Calculated properties

* lithium ruthenium oxide Li₆Ru₂O₇ in P1̄: r2SCAN shifted to the HSE06 gap n∞ 3.06, optical dielectric constant 9.39, optical anisotropy Δn in the long-wavelength limit 1.257, optical anisotropy Δn (589 nm) 1.727, energy at which direct absorption first reaches 1 per micrometre 0.99 eV, calculated offset of the absorption onset above the band gap 0.11 eV
* Sr-Rh-Pd-Ga compound SrRhPd₂Ga₄ in R3̄m: DFT-r2SCAN distance between the nearest palladium and gallium atoms 2.59 Å, distance between the nearest rhodium and gallium atoms 2.61 Å, distance between the nearest strontium and gallium atoms 3.23 Å
* FrAuSiS₃ in C2/m: r2SCAN+rVV10 electron occupation of the 5d subshell per gold atom 9.6, gold 5d band centre (filled states only, valence band top at zero) -2.95 eV, electron occupation of the 3p subshell per silicon atom 2.2, electron occupation of the 3p subshell per sulfur atom 4.7, sulfur 3p band centre (filled states only, valence band top at zero) -2.71 eV
* zirconium gold phosphide Zr₂AuP in R3̄m: DFT-r2SCAN electronic density of states at the Fermi level N(EF) 0.40 per eV per atom
* calcium zirconium ruthenium oxide Ca₂ZrRuO₆ in P2₁/c: DFT-r2SCAN stiffness coefficient c11 261 GPa, stiffness coefficient c12 147 GPa, stiffness coefficient c13 110 GPa, stiffness coefficient c22 268 GPa, stiffness coefficient c23 128 GPa, stiffness coefficient c33 283 GPa
* cesium thallium indium chloride CsTl₂InCl₄ in P2/m: r2SCAN+rVV10 E_above_hull 93 meV/atom, cohesive energy per atom 3.05 eV atom⁻¹, calculated density 4.84 g/cm^3, heat of formation with spin-orbit effects included -1.332 eV atom⁻¹
* Ca₄SbAs₂ in I4̄2d: r2SCAN+rVV10 electron occupation of the 4p subshell per arsenic atom 4.8, EF-referenced center of mass of the occupied As 4p partial DOS -1.26 eV
* Zr-Pd compound Zr₇Pd₃ in P6₃mc: DFT-r2SCAN real part of the dielectric function at 633 nm -4.6, imaginary part of the dielectric function at 633 nm 21
* titanium oxide Ti₄O in Pmmm: DFT-r2SCAN L* 81, a* -2, CIE b* 3, CIELAB chroma 4
* CaMg2In2 in I4/mmm: DFT-r2SCAN electronic density of states at the Fermi level N(EF) 0.42 per eV per atom
* magnesium iron cobalt phosphide MgFeCoP₂ in I4̄m2: DFT-r2SCAN ΔHf -0.52 eV atom⁻¹
* cesium strontium copper bromide Cs₃SrCu₂Br₉ in P3̄m1: r2SCAN+rVV10 shifted to the HSE06 gap n∞ 3.17, optical dielectric constant 10.1, refractive index n (λ = 589 nm) 1.36, optical anisotropy Δn in the long-wavelength limit 0.771, optical anisotropy Δn (589 nm) 0.691, energy at which direct absorption first reaches 1 per micrometre 0.65 eV
* cesium copper oxide Cs₃Cu₂O₄ in Cmcm: DFT-r2SCAN max. atomic-sphere spin moment ms 0.57 Bohr magnetons
* Pd-Pt-Be compound PdPt₂Be₃ in P3̄m1: DFT-r2SCAN C_abs/V of a small sphere in water (400–700 nm) 21 μm²/μm³, C_abs/V of a small sphere in water (700–1350 nm) 5.8 μm²/μm³
* C₁₈H₂₀Au₂N₈ in P1̄: DFT-HSE06 calculated smallest direct gap 3.82 eV, calculated E_gap with SO coupling 3.72 eV, calculated smallest direct gap including spin–orbit coupling (SOC) 3.72 eV
* CrCmO₄Cl in C2/m: DFT-r2SCAN mean Bader atomic volume of chromium 7.2 Å3, average QTAIM atomic volume of Cm 17.0 Å3, mean Bader atomic volume of chlorine 29.8 Å3, mean Bader atomic volume of oxygen 15.8 Å3